{"formula": "OH-terminated amorphous SiO2 (4.1 OH nm⁻²)", "case": "reaction O-H* + WCl5 → O-WCl4* + HCl at a full inhibitor layer of acetic acid (bound by AcOH + OH* → C2H3O2* + H2O; 3.4 per nm²), less one molecule per cell,, simulation cell cross-section 1.45 nm²", "xc": "optB88-vdW//r2SCAN+rVV10", "remark": "not checked against measurements; an unconfirmed saddle; one patch of a glass that a learned potential made; the slab has a lower form", "transition-state energy relative to the separated reactants [eV]": -0.06, "E_TS − E_IS, with the adsorbed state as initial state (IS) [eV]": 1.23, "ΔE_TS, inhibited minus uninhibited surface, each at its best site [eV]": 0.48}
{"formula": "bare Pt(111) surface", "case": "reaction Ru(tmm)(CO)3 → Ru(tmm)(CO)2* + CO* (Ru(tmm)(CO)3 = tricarbonyl(trimethylenemethane)ruthenium) at a full inhibitor layer of trimethoxy(propyl)silane (bound by Si(nPr)(OMe)3 → SiC6H15O3* + ½ H2; 1.8 per nm²), simulation cell cross-section 1.67 nm²", "xc": "optB88-vdW//r2SCAN+rVV10", "remark": "not checked against measurements; from a constrained structure, not a true saddle; the inhibitors move aside, over an unknown barrier; the top may be a constrained point on the way into the layer", "transition-state energy relative to the separated reactants [eV]": -0.74, "ΔE_TS, inhibited minus uninhibited surface, each at its best site [eV]": 2.28}
{"formula": "OH-terminated amorphous HfO2 (6.7 OH nm⁻²)", "case": "reaction AlMe2(OiPr) → AlMe(OiPr)* + Me* (AlMe2(OiPr) = isopropoxodimethylaluminium), simulation cell cross-section 1.19 nm²", "xc": "HSE06-D3(BJ)//r2SCAN+rVV10", "remark": "r2SCAN+rVV10 missed its lab check on barriers; one patch of a glass that a learned potential made", "transition-state energy relative to the separated reactants [eV]": -1.98}
{"formula": "phosphosilicate glass (PSG) with P:Si = 1:8 (Si32P4O74 model)", "case": "reaction P-O + H2O → P-OH + H-O of one molecule with one P-O bond, attack on P in one PO4 unit, breaking a representative 1.57 Å bond to the O that bridges 1 P and 1 Si at 132°", "xc": "r2SCAN on r2SCAN+rVV10 geometries", "remark": "barely checked against measurements; the glass is a bond-switching model; probably about 0.2 eV too low, to judge by coupled cluster on molecules; the highest of 2 saddles; the H passes by way of another atom; a higher saddle may lie on the way", "energy of the transition state with respect to the separated reactants (free molecule and glass) [eV]": 1.67, "barrier height from the molecule's lowest-energy configuration adjacent to the bond [eV]": 2.15}